Computed values

We ran r2SCAN on the (1 1 0) HfRu₂Ge surface (Fm-3m, #225) (6.6 Å thick) and found that its calculated band gap is 0.0 eV.

When Zr₄CoAg (P4/mcc, #124) is calculated with HSE06, the calculated band gap is 0.0 eV.

When In₄AlPSb₄ (Imm2, #44) is calculated with HLE17, the calculated band gap is 0.0 eV.

When the (1 0 0) Hf₂Ni₂Ga surface (P4/mbm, #127) (10.3 Å thick) is calculated with r2SCAN-L, the calculated band gap is 0.0 eV.

We ran PBEsol on the (0001) surface of Cr3Fe (R-3m) (4.0 Å film) and found that its calculated band gap is 0.0 eV.

We ran BLYP on the (100) surface of HfMoN2 (Pnma) (8.1 Å film) and found that its calculated band gap is 0.0 eV.

When a (010) slab of ordered InP₀.₄Sb₀.₆ (slab thickness of about 9 Å, surface indexed in the ordered cell) is calculated with r2SCAN, the calculated band gap is 0.0 eV.

We ran HISS on CrAsTe (P213) and found that its calculated band gap is 1.4 eV.

We ran evGW0@r2SCAN on Ca₂PtO₄ (Pbam, #55) and found that its calculated band gap is 3.2 eV.

We ran HSE06 on the (1 0 0) CuIn₅ surface (I4/mcm, #140) (10.4 Å thick) and found that its calculated band gap is 0.0 eV.

We ran PBEsol+SOC on the (110) surface of GdAu2In (Fm-3m) (4.9 Å film) and found that its calculated band gap is 0.0 eV.

When Pd₃PtZnCd (I4/mmm, #139) is calculated with MS-B86bl, the calculated band gap is 0.0 eV.

We ran HSE06 on ZrTiV₂Mo₄N₈ (C2/m, #12) and found that its calculated band gap is 0.0 eV.

When the (10-11) lanthanum yttrium oxide surface (P6/mmm, #191) (16.2 Å thick) is calculated with HSE06, the calculated band gap is 3.4 eV.

Experiment gives YFe2Ge2 (I4/mmm) a band gap of 0 eV (ThCr2Si2 type, a metal, no gap). When YFe2Ge2 (I4/mmm) is calculated with HISS, the calculated band gap is 0.0 eV.

When the (0 1 0) Cs₂AgCl₇ surface (I4/mmm, #139) (3.8 Å thick) is calculated with HISS, the calculated band gap is 2.1 eV.

We ran HSE06 on the (1 1 0) MoNi₂Zn surface (P4/mmm, #123) (11.1 Å thick) and found that its calculated band gap is 0.0 eV.

We ran GW (G0W0@r2SCAN) on CdSn5S6 (C2/m) and found that its calculated band gap is 0.5 eV.

When the (110) surface of Sr2PtH6 (Cmce) (7.7 Å film) is calculated with HSE06, the calculated band gap is 3.0 eV.

When the (10-10) surface of TaAs (P63/mmc) (11.6 Å film) is calculated with PBEsol, the calculated band gap is 0.0 eV.

When the (100) surface of Rb2CdSnTe4 (I-42m) (13.1 Å film) is calculated with HISS, the calculated band gap is 2.2 eV.

We ran HSE12 on the (11-20) surface of AlB3N4 (R3m) (4.0 Å film) and found that its calculated band gap is 2.5 eV.

We ran rev-vdW-DF2 on a sheet of kermesite (Sb2OS2) (P-1) (1 layer) and found that its calculated band gap is 1.8 eV.

When the (1 1 0) IrNiCu₂ surface (P4mm, #99) (7.4 Å thick) is calculated with HSE06, the calculated band gap is 0.0 eV.